DFT results

- InGaZnO4 in #10, vacancy–N defect pair (V_In–N_O), Ga and Zn ordered in rows, charge 0, spin 1, on the In site with 6 O at a mean 2.19 Å and the O site with 1 Ga and 3 In at a mean 2.15 Å, about C1 symmetry, nucleus: Ga with 5 O at 1.86 to 2.09 Å, 4.49 Å from the atom with the most spin: HSE06 ⁶⁹Ga nuclear quadrupole coupling eQV_zz/h -17.4 MHz, η_EFG 0.22, spin-up minus spin-down electron count in the atom's Voronoi cell 0.000 electrons
- monoclinic Ga2O3, C replacing O, charge +3, spin 1/2, on the O site with 3 Ga at a mean 1.91 Å, about C1 symmetry, nucleus: Ga with 4 O at 1.79 to 1.94 Å, 2.67 Å from the atom with the most spin: DD-PBE0 on HSE06 geometries (remark: this charge is never the stable one) ⁶⁹Ga nuclear quadrupole coupling eQV_zz/h 37.4 MHz, spin-up minus spin-down electron count in the atom's Voronoi cell 0.008 electrons
- wurtzite GaN in #186, vacancy–Fe defect pair (V_N–Fe_Ga), charge +1, spin 5/2, about Cs symmetry, nucleus: Ga with 3 N at 1.93 to 1.94 Å, 3.21 Å from the atom with the most spin, mean of 2 alike: DD-PBE0 on HSE06 geometries ⁶⁹Ga nuclear quadrupole coupling eQV_zz/h 49.0 MHz, spin-up minus spin-down electron count in the atom's Voronoi cell 0.046 electrons
- bixbyite In2O3 in #206, Ga replacing In, charge +1, spin 1/2, on the In site with 6 O at a mean 2.18 Å, about C1 symmetry, nucleus: Ga with 6 O at 1.97 to 2.13 Å, part of the defect, 2.13 Å from the atom with the most spin: DD-PBE0 on HSE06 geometries ⁶⁹Ga nuclear quadrupole coupling eQV_zz/h 13.9 MHz, spin-up minus spin-down electron count in the atom's Voronoi cell -0.007 electrons